Calculated properties

Mg5LaY2 (I4/mmm), (100) surface, 7.9 Å film by PBEsol -> near-Fermi-level density of states (DOS, window half-width ≈ 0.2 eV) 1.153 states/eV per atom
LaNi₂Ga (R-3m), (11-20) surface plane, film thickness 12.4 Å by HSE06 -> near-Fermi-level density of states (DOS, window half-width ≈ 0.2 eV) 0.514 states/eV per atom
MgYNi₂Si₂ (P-3m1) by SCAN+rVV10 -> near-Fermi-level density of states (DOS, window half-width ≈ 0.2 eV) 0.472 states/eV per atom
La₄AgZn₂Al (R-3m), (10-10) surface plane, film thickness 7.6 Å by r2SCAN+SOC -> near-Fermi-level density of states (DOS, window half-width ≈ 0.2 eV) 1.058 states/eV per atom
PtPd5 (C2/m), (010) surface, 4.1 Å film by optB86b-vdW -> near-Fermi-level density of states (DOS, window half-width ≈ 0.2 eV) 2.812 states/eV per atom
MnFeB₂ (Amm2), (010) surface plane, film thickness 7.2 Å by PBEsol -> near-Fermi-level density of states (DOS, window half-width ≈ 0.2 eV) 0.575 states/eV per atom, spin polarisation in the vicinity of the Fermi level -13.37 %, largest on-site spin moment 2.766 μ_B
Sc₃As₂S, thin film exposing the (010) face, approximately 8 Å thick, with La on the outermost Sc sites by HSE06 -> near-Fermi-level density of states (DOS, window half-width ≈ 0.2 eV) 0.321 states/eV per atom
RhNi2Te6 (P-31m) by LDA -> near-Fermi-level density of states (DOS, window half-width ≈ 0.2 eV) 0.470 states/eV per atom
Nb₅Pd₄Au (P4/mmm), (110) surface plane, film thickness 7.9 Å by PBEsol -> near-Fermi-level density of states (DOS, window half-width ≈ 0.2 eV) 1.002 states/eV per atom
Pt₃Si (C2/m), (110) surface plane, film thickness 4.5 Å by PBEsol -> near-Fermi-level density of states (DOS, window half-width ≈ 0.2 eV) 0.546 states/eV per atom
Sr₂Ga₂Ge (C2/m), (010) surface plane, film thickness 8.4 Å by HSE06 -> near-Fermi-level density of states (DOS, window half-width ≈ 0.2 eV) 0.461 states/eV per atom
Ta4WMo, (110) film, about 9 Å thick by r2SCAN -> near-Fermi-level density of states (DOS, window half-width ≈ 0.2 eV) 0.840 states/eV per atom